Simulation summary

[r²SCAN] In2Ga2AlSb5 (space group R3m, #160): atomic volume = 31.5 Å³/atom
[SevenNet-0 (machine-learned potential)] ZrTi3Si2Ge2 (space group Pm, #6): atomic volume = 16.3 Å³/atom
[LDA] ZnInAlSe4 (space group I-4, #82): atomic volume = 24.5 Å³/atom
[HSE06] Al7P3AsSb3 (space group R3m, #160): computed VBM–CBM gap = 0.93 eV